First-principles data

| Compound | Case | Functional | Remark | Distance from the F atom to its nearest neighbour, Sn (charge +2) [Å] |
|---|---|---|---|---|
| rutile tin dioxide | Fᵢ | HSE06 | the guest may have taken a host atom's site; this charge state isn't settled | 2.12 |